[vdW-DF2] chalcopyrite CuGaSe2, hafnium incorporated on the copper sublattice, sublattice concentration 1/8: calculated gap between filled and empty levels = 0.000 eV
[rev-vdW-DF2] ordered VMoS2Te1.5Se0.5 (space group Pm): mean distance from Te to its 3 nearest neighbours = 2.716 Å, mean distance from Se to its 3 nearest neighbours = 2.520 Å
[MEAM (force field)] CoFe3Ni3 (11-20) (space group R3m), 3.7 Å thick film: surface energy = 2.2 J/m²
[DFT (LDA)] MnFe2Pt8 (space group C2/m), (001) surface, 11.8 Å film: magnetic moment = 1.1 μB per atom
[WC] CN2NbW2 (space group Amm2): density of states within about 0.4 eV of the Fermi level = 0.300 states/eV per atom
[HISS] ordered CdS0.5Se0.5 (010) (space group Pmmn), 11.0 Å thick film: ionization energy = 5.8 eV
[SevenNet-0 (machine-learned potential)] Fe3Co2Pd (space group P4/mmm), (110) surface, 5.8 Å film: surface energy = 1.9 J/m²
[DFT-PBEsol] ordered Sn0.1875Ge0.0625Si0.75 (space group Cm), neutral antisite tin on the silicon sublattice (site 11 of 12), 32-atom supercell (remark: doubtful: it relaxed to a cell whose proportions differ from the given one's by over 8%): density of states within about 0.4 eV of the Fermi level = 0.147 states/eV per atom
[DFT-r2SCAN] N5TaW4 (space group Cm), antimony incorporated on the tungsten sublattice (site 1 of 2), sublattice concentration 1/12 (remark: doubtful: a label or description may not fit the structure that was computed): mean distance from the doped site to its 6 nearest neighbours = 2.634 Å
[PET-OMAD-S (machine-learned potential)] Ga2PdRhSc4 (space group R-3m), niobium incorporated on the scandium sublattice (next to 4 Ga, 3 Pd and 1 Rh), sublattice concentration 1/16: substitution energy = 1.5 eV
[DFT-r2SCAN] BaSn2O3 (space group Imma), (100) surface, 9.2 Å film: mean distance to the nearest neighbour = 2.148 Å, distance between the film's outermost nuclei = 8.880 Å, shortest distance between two atoms = 1.996 Å
[rev-vdW-DF2] Br4Cs2I2Tc (101) (space group I4/mmm), 12.4 Å thick film: density of states within about 0.2 eV of the Fermi level = 1.515 states/eV per atom
[DFT-r2SCAN] C3NbTi2 (10-10) (space group P-3m1), 10.7 Å thick film: mean distance to the nearest neighbour = 2.081 Å, distance between the film's outermost nuclei = 9.518 Å, shortest distance between two atoms = 1.990 Å
[DFT-r2SCAN] tetragonal O3PbTi (space group P4mm), ruthenium incorporated on the lead sublattice, sublattice concentration 1/8: net spin moment of the cell = 2 μB
[DFT-r2SCAN] AgAl6Cu3 (space group P3m1), silicon incorporated on the aluminum sublattice (site 2 of 6), sublattice concentration 1/18: density of states within about 0.4 eV of the Fermi level = 0.263 states/eV per atom
[SCAN+rVV10] GaO (010) (space group Immm), 9.9 Å thick film: electron affinity = 3.2 eV
[DFT-PBEsol] CoCu2Ni3, (0001) film, thickness ≈ 12 Å, Ru substituted for the outermost Ni: spin polarisation near the Fermi level = -48.32 %, largest spin moment on one atom = 1.741 μB
[r²SCAN+SOC] In2IrSr (space group Cmcm) (remark: doubtful: it includes the strain energy of another functional's geometry): formation energy = -0.5 eV per atom
[DFT-HSE06] Al4Pt2Ti (space group R-3m): density of states within about 0.2 eV of the Fermi level = 0.326 states/eV per atom, spin polarisation near the Fermi level = 44.19 %, largest spin moment on one atom = 0.994 μB
[DFT-HSE06] AgCu2 (11-20) (space group P-3m1), 6.7 Å thick film: calculated band gap = 0.0 eV
[WC] AlAsGa2Se3 (space group Cm) (remark: doubtful: the gap is so narrow that the bands may be inverted): hole mass (harmonic mean over directions) = 0.695 m_e
[DFT-PBEsol] Sr2Zn3Ga4Si (space group P-4m2): density of states within about 0.4 eV of the Fermi level = 0.319 states/eV per atom
[HSE06+D3] AsCl2Hg3P (space group P1): calculated band gap = 1.7 eV
[DFT-HSE06] Al2CoO8Te (010) (space group Cmmm), 9.5 Å thick film: magnetic moment = 0.1 μB per atom
[DFT-PBEsol] MnCo3Ga2 (space group P-3m1), neutral Ga-on-Mn antisite, 36-atom cell: density of states within about 0.4 eV of the Fermi level = 0.630 states/eV per atom, spin polarisation near the Fermi level = 36.76 %, net spin moment of the cell = 22.4 μB, largest spin moment on one atom = 2.870 μB
[DFT-r2SCAN] FeHf2Se2TiZr3 (space group Cm): volume = 19 Å³ per atom
[DFT-HSE06] ordered LiCl0.5Br0.5 (space group P-4m2), neutral chlorine vacancy, 32-atom supercell: calculated widest gap near the Fermi level = 3.995 eV, calculated gap between filled and empty levels = 1.310 eV, net spin moment of the cell = 1 μB, largest spin moment on one atom = 0.013 μB
[DFT-r2SCAN] orthorhombic ErMnO3: largest spin moment on one atom = 3.691 μB
[DFT-r2SCAN] Al3AsGa3Sb5 (space group P3m1): lattice constant a = 4.300 Å, lattice constant c = 21.04 Å
[DFT-r2SCAN] chalcopyrite CuGaTe2 (110), 6.4 Å thick film: ionization energy = 5.1 eV
[PBE0-1/3] AgGaHg2S2Se2 (space group Fmm2): calculated band gap = 2.0 eV
[r²SCAN+D3(BJ)] B3 MgTe, silicon incorporated on the tellurium sublattice, sublattice concentration 1/16: substitution energy = 4.9 eV